Calculated properties

formula	symmetry	case	method	remark	result	lab value
Pd$_2$Ni$_3$GeSi$_3$	Amm2, orthorhombic	-	PBEsol+DMFT	-	long-time d-shell moment in the paramagnet (maximum over sites) 0.043 μ_B; maximum instantaneous local moment of a d shell 0.965 μ_B; quasiparticle mass renormalisation 1.113	-
GaAlGe	F-43m	(110) surface, 11.0 Å film	LDA	-	work function 4.58 eV	-
SrIrCuZn	R3m, rhombohedral	-	r²SCAN+SOC	-	density of electronic states g(E) within roughly 0.4 eV on either side of the Fermi level 0.444 states/eV per atom	-
KMgAuSe$_2$	P2/c, monoclinic	neutral Mg-site vacancy, vs. pure elements, 30 atoms/cell	PBEsol	-	formation enthalpy 3.66 eV	-
NbW$_3$Co$_4$Ge$_4$	Pm, monoclinic	-	LDA	-	calculated band gap 0.00 eV	-
Sc2Pt4AlGe	Amm2	(010) surface, 3.5 Å film	HSE06	-	calculated band gap 0.00 eV	-
HfZrCoSi$_2$	I-4m2, tetragonal	-	PET-OMat-S (machine-learned potential)	-	V/N 16.5 Å3/atom	-
MgZn$_2$S$_2$Te	Imm2, orthorhombic	-	HSE06	-	calculated largest E$_g$ near the Fermi energy 2.068 eV; calculated HOMO-LUMO energy gap ΔE$_{HL}$ 2.068 eV	-
NaGeBiTe$_3$	P3m1, trigonal	neutral Bi-site vacancy, 24-atom host supercell	LDA	doubtful	M$_{tot}$ per cell 0.000 μ_B; maximum spin magnetic moment on a single atom 0.000 μ_B	-
Sn$_3$PtS$_4$Se$_4$	Pm, monoclinic	Al incorporated on the Sn sublattice (next to 3 S and 3 Se), site fraction 1/6	r²SCAN+D3(BJ)	-	substitution energy -0.49 eV	-
In$_5$GaAs$_2$Sb$_4$	P1, triclinic	neutral Ga on the Sb site (site 4 of 4), vs. pure elements, 36 atoms/cell	HSE06	doubtful: it includes the strain energy of another functional's geometry	formation enthalpy 1.67 eV	-
CaIrGa$_4$	Pmma, orthorhombic	-	HISS	-	calculated band gap 0.00 eV	-
MoCr$_2$	P6$_3$/mmc, hexagonal	neutral Cr on the Mo site, supercell size: 36 atoms, chemical potential limit: Cr-rich	r2SCAN	doubtful	formation enthalpy 1.27 eV	-
Ni3In	P63/mmc	(0001) surface, 4.2 Å film	PBEsol+DMFT	-	long-time d-shell moment in the paramagnet (maximum over sites) 0.352 μ_B; maximum instantaneous local moment of a d shell 1.019 μ_B; quasiparticle mass renormalisation 2.562	-
cubic Hf$_3$N$_4$	-	Ba incorporated on the Hf sublattice, site fraction 1/12	LDA	-	calculated largest E$_g$ near the Fermi energy 1.252 eV; calculated HOMO-LUMO energy gap ΔE$_{HL}$ 1.252 eV	undoped Hf3N4 (cubic Th3P4 type, I-43d): band gap 1.8 eV (nearly direct; spectroscopy combined with theory, soft X-ray spectroscopy)
TiNb$_2$	I4/mmm, tetragonal	(101) face, film thickness 12.4 Å	HSE06	-	calculated band gap 0.00 eV	-
YWN$_2$	Pnma, orthorhombic	-	HSE06	-	calculated HOMO-LUMO energy gap ΔE$_{HL}$ 0.000 eV	-
Zr$_4$GaPN$_2$	P-6m2, hexagonal	-	PBEsol	-	C$_{33}$ 295.8 GPa; C$_{44}$ 131.2 GPa; Poisson's ratio (Voigt–Reuss–Hill average) 0.241; aggregate compressional wave velocity V$_P$ 6.823 km s⁻¹; speed of sound (shear waves, polycrystal) 3.987 km s⁻¹; Debye characteristic temperature from elastic data 530.3 K	-
NbPt$_2$	I4/mmm, tetragonal	(110) face, film thickness 4.8 Å	HISS	doubtful: it includes the strain energy of another functional's geometry	surface energy per unit area 1.99 J/m2	-
Y$_2$Pt$_6$Al	C2/m, monoclinic	(001) face, film thickness 18.0 Å	r2SCAN	-	surface energy per unit area 0.93 J/m2	-
PtCo$_3$Ni	Cm, monoclinic	-	PET-OMat-S (machine-learned potential)	-	K$_0$ 206 GPa	-
SrAgO$_2$	C2/m, monoclinic	-	TASK	-	calculated band gap 0.92 eV	-
MnCoZn$_2$	I4/mmm, tetragonal	(100) face, film thickness 5.5 Å	PBEsol	-	calculated band gap 0.00 eV	-
Heusler MnRh$_2$Al	-	Cr incorporated on the Mn sublattice, site fraction 1/8	PBEsol	-	density of electronic states g(E) within roughly 0.4 eV on either side of the Fermi level 0.588 states/eV per atom; spin polarisation near the Fermi level 80.59 %; M$_{tot}$ per cell 31.35 μ_B; maximum spin magnetic moment on a single atom 3.456 μ_B	-